Within DFT-PBE, CSi3 [P3m1] is found to have a N(E) within ~0.2 eV of EF of 0.238 states/eV per atom and a mean Fermi velocity ⟨vF⟩ of 5.343 10⁵ m/s.
Mg2Zn2SeTe3 [Pm] (under +2% of biaxial strain in the (001) plane ({0001} on the underlying hexagonal axes)) was studied in DFT-PBEsol, where its lattice constant a equals 7.508 Å, its b-axis length equals 4.413 Å and its unit-cell edge length c equals 7.618 Å.
Cd substituting for In in ScInO3 [P63/mmc, No. 194] (on 1 of 6 sublattice sites) was studied in PBEsol0, where its computed energy gap between occupied and unoccupied states equals 0.000 eV, its total magnetization of the cell equals 1 Bohr magnetons and its highest spin moment of any atom equals 0.129 Bohr magnetons.
The (10-10) surface of 2H-zinc sulfide (13.1 Å slab) was studied in WC (remark: doubtful: it includes the strain energy of another functional's geometry), where its surface energy σ equals 0.47 J/m2.
Within DFT-PBE, the (11-20) surface of NaYF4 [R-3m] (3.9 Å film) is found to have a CBM depth below vacuum of 1.76 eV.
A (111) film of LaH2 (about 10 Å thick) was studied in DFT-PBE, where its work function equals 2.36 eV.
A nanosheet of MoPBr [P63mc, No. 186] (1 ML) was studied in PBE+D3(BJ) (remark: doubtful), where its E_vac − E_VBM equals 3.42 eV.
Within RPBE, SnSi7Ge3C5 [Cm] is found to have a N(E) within ~0.4 eV of EF of 0.137 states/eV per atom.
The (100) surface of titanium orthosilicate [Pmn21, No. 31] (7.0 Å slab) was studied in MACE-MPA-0 (machine-learned potential), where its surface energy σ equals 1.59 J/m2.
Within DFT-PBE, the (110) surface of HfTaNbC3 [I4mm, No. 107] (4.5 Å slab) is found to have a computed electronic band gap of 0.00 eV.
In experiments on Cs2O (R-3m), the electron affinity is 0.6 eV (n-type). The (11-20) surface of anti-CdCl2-type cesium oxide (18.6 Å slab) was studied in PBEsol+D3(BJ), where its CBM depth below vacuum equals 1.38 eV.
Within DFT-PBE, the (10-10) surface of tungsten mononitride [P63mc, No. 186] (7.5 Å slab) is found to have a surface energy σ of 1.43 J/m2.
Within DFT-r2SCAN, the (110) surface of L21 MnNi2Sb (6.3 Å slab) (remark: doubtful: it includes the strain energy of another functional's geometry) is found to have a surface energy σ of 1.04 J/m2.
A neutral Ni-on-Al antisite (site 2 of 4) in NiCu2Al4 [R3m] (28-atom cell, from the pure elements) was studied in DFT-PBE, where its E_f equals -0.80 eV.
Within DFT-PBE, Bi substituting for Zr in ordered Hf0.5Zr0.5O2 [Cmmm, No. 65] (on 1 of 4 sublattice sites) is found to have a computed widest band gap in the vicinity of the Fermi level of 2.516 eV and a computed energy gap between occupied and unoccupied states of 0.000 eV.
The (110) surface of tetragonal lanthanum dicarbide (13.8 Å slab) was studied in DFT-PBE, where its N(E) within ~0.2 eV of EF equals 0.315 states/eV per atom.
Within DFT-PBE, O substituting for N (next to 6 Mo) in NbMoCN [P3m1, No. 156] (on 1 of 8 sublattice sites) is found to have a lattice constant a of 2.952 Å, a unit-cell edge length c of 11.52 Å, a ⟨d⟩ from the doped site to its 6 NNs of 2.294 Å and an atomic volume change ΔΩ/Ω0 of 0.524 %.
A neutral Ga-on-In antisite defect (next to 3 As and 1 P) in In2Ga2PAs3 [R3m, No. 160] (32-atom supercell, elemental reference states) was studied in PBEsol+D3(BJ) (remark: doubtful: it includes the strain energy of another functional's geometry), where its E_f equals -0.09 eV.
Within DFT-PBEsol, a nanosheet of WMo2S6 [Cm, No. 8] (1 ML) is found to have an E_vac − E_VBM of 5.94 eV.
Se substituting for S in pyrite-type nickel disulfide [Pa-3, No. 205] (12.5% Se-doped) was studied in optB88-vdW, where its N(E) within ~0.4 eV of EF equals 0.746 states/eV per atom.
Bi substituting for Te in rock-salt BaTe [Fm-3m] (1 in 16) was studied in DFT-PBE, where its total magnetization of the cell equals 1 Bohr magnetons and its highest spin moment of any atom equals 0.205 Bohr magnetons.
Within vdW-DF-cx, a sheet of YLuCl6 [C2] (4 layers) is found to have a CBM depth below vacuum of 3.36 eV.
Within PW91, a neutral Ge self-interstitial in ordered Ge0.5Si0.5C [P63mc, No. 186] (32-atom supercell, elemental reference states) (remark: doubtful: it includes the strain energy of another functional's geometry) is found to have an E_f of 10.47 eV.
Within DFT-PBEsol, Al substituting for In (site 4 of 4) in ordered InSb0.75As0.25 [P3m1, No. 156] (on 1 of 16 sublattice sites) is found to have a ΔE_sub of -0.17 eV.
Within r2SCAN+rVV10, the (100) surface of Pb2SnSe3 [Immm, No. 71] (6.4 Å slab) is found to have a work function of 4.34 eV.
A neutral Ta vacancy in TaRu3 [Pm-3m] (32-atom cell, Ta-rich) was studied in DFT-r2SCAN, where its E_f equals 4.60 eV.
Within WC, a neutral Cu interstitial in marcasite FeS2 [Pnnm] (24-atom cell, Fe-rich) (remark: doubtful: it includes the strain energy of another functional's geometry) is found to have an E_f of 3.03 eV.
Measurements on ZrSiO4 (phase not stated) find an electronic permittivity of 3.8 (from refractive index squared) and a refractive index of 1.94. Within DFT-PBEsol, zirconium silicate [P2, No. 3] is found to have an ε∞ (isotropic average) of 2.909 and an orientationally averaged refractive index in the long-wavelength limit of 1.706.
Sc substituting for Sr in rock salt strontium sulfide [Fm-3m, No. 225] (on 1 of 16 sublattice sites) was studied in DFT-PBE, where its lattice constant a equals 6.003 Å, its ⟨d⟩ from the doped site to its 6 NNs equals 2.783 Å and its atomic volume change ΔΩ/Ω0 equals -2.795 %.
P substituting for S in a sheet of PtSSe (on 1 of 12 sublattice sites) was studied in DFT-PBEsol (remark: doubtful), where its work function equals 5.70 eV.
The (11-20) surface of GaAlNP [P3m1, No. 156] (7.0 Å slab) was studied in DFT-HSE06, where its computed electronic band gap equals 2.03 eV.
Within DFT-PBEsol, MgZnSe2 [R3m] is found to have an effective mass of electrons of 0.13 m0.